DFT results

Q: What does r2SCAN give for rhombohedral S2SeSn7Te4 [R3m, No. 160] (remark: doubtful: the result may have an error that comes from the set-up or the analysis)?
A: The average first-shell bond length around the Sn site is 3.100 Å.

Q: What does r2SCAN give for monoclinic ordered Ge0.75Sn0.25C [Pm, No. 6]?
A: The average first-shell bond length around the Sn site is 2.426 Å.

Q: What does r2SCAN+rVV10 give for monoclinic SSn4Te9Zr [Cm, No. 8]?
A: The average first-shell bond length around the Sn site is 2.960 Å.

Task: estimate the r2SCAN result for monoclinic C4Sn3 [C2/m, No. 12].
Answer: average first-shell bond length around the Sn site 2.209 Å

Task: estimate the r2SCAN result for Ge2Sn7C3 [Cm].
Answer: average first-shell bond length around the Sn site 2.602 Å

Task: estimate the r2SCAN result for monoclinic Rb2Sn3Te5 [C2/m, No. 12].
Answer: average first-shell bond length around the Sn site 3.029 Å

Q: What does PBEsol give for monoclinic CGeSn8 [Cm, No. 8]?
A: The average first-shell bond length around the Sn site is 2.714 Å.